First-principles data

ordered In0.5Ga0.5AlO3 in Cm, no. 8; TPSS (remark: doubtful: it includes the strain energy of another functional's geometry); energy relative to the composition-weighted average of GaAlO$_{3}$ and InAlO$_{3}$ in their Cm forms: -24.16 meV per atom